Task: estimate the r2SCAN+rVV10 result for P-3m1 HfSe2(0001) on I41/amd TiO2(101).
Answer: work of separation 0.265 J/m², shortest distance across 2.86 Å and interface dipole -0.130 eV

Q: What does DFT-LDA give for HfMg2N2 (space group P-3m1) (compare: mixture)?
A: The volume in LDA is 12.88 Å³ per atom and the formation energy in LDA is -1.331 eV per atom.